DFT results

crystal & case & method & remark & shift of the vacuum level by the adsorbate (relative to the adsorbate-free surface) [eV] \\
\hline
α-cristobalite SiO$_2$ (101) with a trimethylsiloxy grafting density of 2.4 nm⁻² and a surface OH density of 2.4 nm⁻² & intact adsorbed Hf(MeCp)2Me(OMe), coverage 0.61 per nm² & r2SCAN on r2SCAN+rVV10 geometries & one of several forms of this termination & 0.17 \\